| formula | case | theory | shortest nonbonded distance from adsorbate F to surface Cu [Å] | largest change in B-F bond length on adsorption [Å] |
|---|---|---|---|---|
| BF3 on an otherwise clean Cu(111) surface | intact molecule, surface coverage 1.14 nm^-2 | r2SCAN+rVV10 | 3.08 | 0.004 |